Computed values

r2SCAN-D4//PBE0-D3(BJ) predicts that the gas-phase reaction Ir(hfac)(CO)2 → Ir(CF3)(CO)2 + CF3C(O)CHCO (hfac: hexafluoroacetylacetonate) (remark: not checked against measurements) has a ΔH_rxn at 298 K of 282.4 kJ/mol.